First-principles data

transition-state theory on CCSD(T)//PBE0-D3(BJ) run on gas-phase reaction AlCl2(NHMe) → AlHCl2 + HN=CH2 (remark: not checked against measurements; the saddle lies below the separated products) finished: log10(k∞/s⁻¹) at 200 °C = -6.5, log10(k∞/s⁻¹) at 300 °C = -3.1, log10(k∞/s⁻¹) at 400 °C = -0.7
r2SCAN+rVV10 run on the 180° domain wall on (10-10) in wurtzite CdS, the zigzag inversion boundary IDB*, at +3% biaxial strain across the polar axis finished: mean bond distance around Cd atoms in the domain interior = 2.562 Å, Cd mean bond length (domain wall) = 2.564 Å, average Cd bond length at the saddle point of domain-wall motion = 2.603 Å
HSE run on BaAu2 in No. 191, structure optimized with r2SCAN finished: ballistic conductance per unit area across the (0001) plane = 0.209 ×10¹⁵ S/m², ballistic conductance per unit area across the (10-10) plane = 0.340 ×10¹⁵ S/m², ballistic conductance per unit area across the (11-20) plane = 0.340 ×10¹⁵ S/m², ballistic conductance per unit area across the (10-11) plane = 0.309 ×10¹⁵ S/m²
transition-state theory on optB88-vdW//r2SCAN+rVV10 run on a-TiO2 with an OH site density of 4.1 sites/nm², reaction aniline → aniline* (which only swaps a proton with the surface), 1.46 nm² supercell, gas pressure 10 Pa (remark: r2SCAN+rVV10 missed its lab check on sticking probabilities; one patch of a glass that a learned potential made; other bonds change too; the product can fall back, so it assumes a further step that takes 1 s; the saddle may be that of another motion; the step only swaps a proton, and leaves the molecule whole; with estimated vibrations) finished: lg(r_net / s⁻¹) per site, competing pathways excluded, T = 150 °C = -1.7, lg(r_net / s⁻¹) per site, competing pathways excluded, T = 250 °C = -2.8, lg(r_net / s⁻¹) per site, competing pathways excluded, T = 350 °C = -4.5, lg(r_net / s⁻¹) per site, competing pathways excluded, T = 450 °C = -5.8
r2SCAN+rVV10 run on perovskite-type CaZrO3, Pnma, fully optimized at zero pressure (remark: not checked against measurements) finished: O weight at the valence band maximum (VBM) = 0.96, zirconium character of the conduction-band-edge states = 0.86, oxygen character of the conduction-band-edge states = 0.08, calcium character of the conduction-band-edge states = 0.06
rev-vdW-DF2 run on single Cu adatom on α-cristobalite SiO2(101) with 2.4 OSiMe3 and 2.4 OH per nm², non-reacted adsorption configuration (remark: the same calculation in r2SCAN+rVV10 missed its lab check; an atom lies within the surface) finished: adsorption energy relative to the isolated gas-phase atom (positive = exothermic) = 0.46 eV
r²SCAN run on undercoordinated Si site (three C neighbors, one dangling bond) to which F has been added near the boundary between SiO2 and 4H-SiC(1-100), interface 2, 0.4 Å inside the 4H-SiC (remark: one site in one model; the site was built around H, so may be tight; a lower structure may be missing; not checked against measurements) finished: ΔE_pass (molecular F2 reference, EF at 4H-SiC midgap, negative if exothermic) = -4.86 eV, passivation reaction energy (negative if exothermic) from HF, releasing 1/2 H2 (Fermi level at mid-gap of 4H-SiC) = -2.05 eV
r2SCAN + T-matrix run on zinc-blende GaAs in No. 216, point defect Al_i, defect charge of +3 (remark: not checked against measurements; the defect's scattering is probably a little low; a weak resonance can come from the cell's size) finished: frequency of resonant phonon scattering = 4.2 THz